Simulation summary

According to LAK on r²SCAN geometries, a Ga atom (bonded to 4 O; 3.28 Å from the defect) at an O vacancy holding one H (charge -1; as H on metal; the missing O was bonded to 1 In, 1 Ga and 2 Zn; nearest metals Ga at 1.9 Å, Zn at 2.4 Å, Zn at 2.5 Å, In at 2.9 Å and Ga at 3.4 Å) in a-InGaZnO4 (cooling rate 270 K/ps) (remark: such values missed their lab check; a learned potential made the glass; it may ionize in a larger cell; metals trap two of the electrons, and in HSE06 such forms are almost never as stable as charge +1) has a C_Q (e²qQ/h) of ⁷¹Ga of -9.1 MHz.